Computed values

Q: What does r²SCAN+rVV10 give for hexagonal titanium monoselenide (10-10) deposited on cubic nickel monoaluminide (110)?
A: The interfacial work of separation is 1.31 J/m^2, the d_min (film–substrate) is 2.35 Å and the work function difference (TiSe minus NiAl) is -1.01 eV.

Task: estimate the r²SCAN with hybrid band edges result for amorphous Si0.8Ti0.2O1.22N0.52 in contact with 4H-SiC (remark: a learned potential made the glass).
Answer: hole tunneling barrier 1.401 eV

Task: estimate the r²SCAN+rVV10 with HSE06 band edges result for a film of cubic indium arsenide (110) on tetragonal copper gallium telluride (110).
Answer: band offset VBM(InAs) − VBM(CuGaTe2) -0.18 eV

Q: What does r²SCAN+rVV10 give for δ-NbN(100) deposited on tetragonal dizirconium silicide (001)?
A: The interfacial work of separation is 2.92 J/m^2, the d_min (film–substrate) is 2.23 Å and the work function difference (NbN minus Zr2Si) is -0.88 eV.

Q: What does r²SCAN+rVV10 give for tetragonal zirconia(001) (distorted by relaxation) deposited on cubic tantalum nitride (100) (remark: this method missed its lab check)?
A: The bulk static ε_zz of the film material (z along the film normal) is 18.1 and the clamped-ion bulk permittivity of the film material in the film thickness direction is 4.73.

Task: estimate the r²SCAN with HSE06 band edges result for the interface between crystalline Hf3TaN4 and amorphous alumina, with 7 O/nm² at the interface (remark: a learned potential made the glass; doubtful).
Answer: p-SBH 3.811 eV

Q: What does r²SCAN with HSE06 band edges give for a Hf2Au/silicon(111) Schottky contact (remark: this method failed its lab check)?
A: The n-SBH is 0.28 eV and the p-SBH is 0.84 eV.

Q: What does r²SCAN+rVV10 give for 1L-tungsten diselenide/1L-bismuth oxyiodide?
A: The binding energy E_b is 14.03 meV Å⁻², the interlayer distance is 3.66 Å and the interface dipole Δ is 0.045 eV.

Task: estimate the r²SCAN+rVV10 with HSE06 band edges result for a film of orthorhombic palladium tetrafluoride (100) on tetragonal AgLaOS(001).
Answer: band offset VBM(PdF4) − VBM(AgLaOS) -1.53 eV and band offset CBM(PdF4) − CBM(AgLaOS) -0.97 eV

Q: What does r²SCAN with hybrid band edges give for amorphous Zr0.7Sr0.3O1.24N0.31 in contact with gallium nitride (remark: a learned potential made the glass)?
A: The hole tunneling barrier is -0.166 eV.

Task: estimate the r²SCAN+rVV10 with HSE06 band edges result for a film of hexagonal praseodymium bromide (10-10) on hexagonal tungsten diselenide (0001) (remark: 4f levels left out).
Answer: band offset VBM(PrBr3) − VBM(WSe2) -2.60 eV and band offset CBM(PrBr3) − CBM(WSe2) 0.30 eV

Task: estimate the HSE06+SOC result for the InxAl1−xAs (x = 0.8125)–MgS1−xTex (x = 0.25) heterointerface on InP(110).
Answer: band offset VBM(In0.8125Al0.1875As) − VBM(MgS0.75Te0.25) 1.374 eV, computed energy gap of In0.8125Al0.1875As 0.773 eV and computed energy gap of MgS0.75Te0.25 3.026 eV

Q: What does r²SCAN with HSE06 band edges give for a scandium dihydride/c-BN(001) Schottky contact (remark: this method failed its lab check)?
A: The n-SBH is 3.30 eV and the p-SBH is 2.48 eV.

Task: estimate the r²SCAN+rVV10 with HSE06 band edges result for a film of tetragonal barium ditelluride (101) on tetragonal AlInAs2(100) [zincblende (110)].
Answer: band offset VBM(BaTe2) − VBM(AlInAs2) 0.26 eV and band offset CBM(BaTe2) − CBM(AlInAs2) -0.06 eV

Q: What does r²SCAN+rVV10 with HSE06 band edges give for lanthanum indate (100) (orthorhombic perovskite structure) covered by platinum(111)?
A: The n-SBH is 2.36 eV.

Task: estimate the DFT (r2SCAN) result for the interface between largely disordered MgSc and amorphous hafnium oxide, with 4.5 O/nm² at the interface (remark: a learned potential made the glass).
Answer: Φ_m of the separated electrode 3.377 eV

Task: estimate the r²SCAN+rVV10 result for fcc gold(100) deposited on rhombohedral copper aluminum oxide (01-12) (remark: this method failed a lab check: work of separation).
Answer: interfacial work of separation 1.06 J/m^2

Q: What does r²SCAN+rVV10 with HSE06 band edges give for a film of orthorhombic palladium tetrafluoride (010) on orthorhombic barium germanate (001)?
A: The band offset VBM(PdF4) − VBM(BaGeO3) is -1.28 eV and the band offset CBM(PdF4) − CBM(BaGeO3) is -3.83 eV.

Q: What does DFT (r2SCAN) give for a niobium carbide/boron phosphide (001) Schottky contact?
A: The interface energy is 1.44 J/m^2.

Task: estimate the DFT (r2SCAN) result for a Nb4N5/β-Ga2O3(001) Schottky contact.
Answer: interface energy 1.18 J/m^2

Q: What does r²SCAN with HSE06 band edges give for a Ca5Ag3/AlGaAs2(001) Schottky contact (remark: this method failed its lab check)?
A: The n-SBH is 0.81 eV and the p-SBH is 0.93 eV.

Q: What does r²SCAN+rVV10 give for tetragonal silver aluminum sulfide (110) deposited on tetragonal gold(I) iodide (001)?
A: The interfacial work of separation is 0.18 J/m^2, the d_min (film–substrate) is 3.33 Å and the interface dipole Δ is 0.13 eV.

Q: What does r²SCAN with hybrid band edges give for amorphous ZrO1.71N0.19 in contact with 1L molybdenum disulfide (remark: a learned potential made the glass; this method failed its lab check)?
A: The electron tunneling barrier is 1.592 eV and the hole tunneling barrier is 1.056 eV.

Task: estimate the DFT (r2SCAN) result for ScCo on AlGaAs2(110).
Answer: interface energy -0.07 J/m^2